Computed values

Formula  System  Method  Remark  Result
one NH3 molecule on free-standing graphene with a six-atom hole (one ring)  -  rev-vdW-DF2 on r²SCAN+rVV10 geometries  r2SCAN+rVV10 missed its lab check on the few such cases measured; one such state, which may not be the lowest  energy relative to the free gas (dissociated and chemisorbed) -8.45 eV
single neon atom on a suspended graphene membrane with one six-membered ring removed and the 6 pore-rim atoms replaced by nitrogen  -  HSE06-D3(BJ) on r²SCAN+rVV10 geometries  r2SCAN+rVV10 missed its lab check on the few such cases measured; partly strain, at r2SCAN+rVV10's lattice constant  energy relative to the free gas (at the transition state for passing through) 0.116 eV; barrier to pass through the sheet from its physisorption well 0.164 eV
one CO molecule on free-standing monolayer h-BN with a ten-atom hole (two fused rings) whose 8 rim atoms each carry one H  the relaxed defect's two sides differ, and one is called the upper  HSE06-D3(BJ) on r²SCAN+rVV10 geometries  r2SCAN+rVV10 missed its lab check on the few such cases measured; partly strain, at r2SCAN+rVV10's lattice constant  energy relative to the free gas (at the transition state for passing through) 0.281 eV; barrier to pass through the sheet from its physisorption well on the upper side 0.43 eV
one He atom on free-standing graphene with a divacancy whose 4 rim atoms are replaced by N  -  RPBE-D3(0) on r²SCAN+rVV10 geometries  r2SCAN+rVV10 missed its lab check on the few such cases measured; partly strain, at r2SCAN+rVV10's lattice constant  energy relative to the free gas (at the transition state for passing through) 1.68 eV; barrier to pass through the sheet from its physisorption well 1.72 eV
one Ar atom on free-standing graphene with a six-atom hole (one ring) whose 6 rim atoms each carry one H  -  RPBE-D3(0) on r²SCAN+rVV10 geometries  r2SCAN+rVV10 missed its lab check on the few such cases measured; partly strain, at r2SCAN+rVV10's lattice constant  energy relative to the free gas (at the transition state for passing through) 2.04 eV; barrier to pass through the sheet from its physisorption well 2.16 eV
one Ar atom on free-standing monolayer h-BN with a six-atom hole (one ring) whose 6 rim atoms each carry one H  -  rev-vdW-DF2 on r²SCAN+rVV10 geometries  r2SCAN+rVV10 missed its lab check on the few such cases measured; partly strain, at r2SCAN+rVV10's lattice constant  energy relative to the free gas (at the transition state for passing through) 1.55 eV; barrier to pass through the sheet from its physisorption well 1.64 eV